Computed values

crystal & space group & case & theory & remark & result \\
\hline
ZrSn2S3Se3 & P3m1, #156 & in the TiSn2S3Se3 lattice & HSE06 hybrid DFT & doubtful: the step to a band edge, which was taken from another method's bands, may not hold here & computed minimum direct band gap 1.623 eV \\
CoAg & P-6m2, #187 & - & WC & - & density of states N(E) averaged over approximately EF ± 0.2 eV 1.097 states/eV per atom; average vF 3.140 10⁵ m/s; spin polarization near the Fermi level -71.88 %; highest spin magnetic moment among all atomic sites 1.772 Bohr magnetons \\
HfZrO4 & Cmmm, #65 & pressurized to 4 GPa & AM05 & - & cell volume per atom 12.3 A^3/atom \\
chalcopyrite CdGeAs2 & I-42d, #122 & (001) biaxial strain, ε∥ = +1.5%, ε⊥ = 0 & DFT (PBEsol) & - & E_strained − E_unstrained 4.473 meV per atom; average of the two in-plane principal stresses (tension taken as positive) 1.935 GPa \\
Ga4SeS3 & P3m1, #156 & (0001) plane strained biaxially by +0.5% & PET-OMat-S+D3(BJ) (machine-learned potential) & - & cell volume per atom 22.4 A^3/atom \\
TiSiO4 & Cmmm, #65 & - & DFT-LDA & - & mh* (harmonic average over directions) 1.661 m₀ \\
ZrTa2W2Cr & C2/m, #12 & - & r2SCAN meta-GGA & - & cell volume per atom 17.2 A^3/atom \\
InGa3Se4 & P3m1, #156 & - & PET-OMat-S+D3(BJ) (machine-learned potential) & - & softest optical mode frequency at q = 0 (negative if unstable) 19.40 cm-1 \\